Simulation summary

According to DFT-r2SCAN, baddeleyite-type HfO2 has a mass density of 10.10 g/cc, a formation energy ΔEcp relative to the most competing phases of -389 meV atom⁻¹ and an atomization energy per atom of 7.82 eV per atom. In the lab, HfO2 (P21/c) shows a density of 10.108 g/cm³ (monoclinic, baddeleyite type, 298 K, X-ray density) and a cohesive energy of 7.6959 eV per atom (monoclinic, 0 K).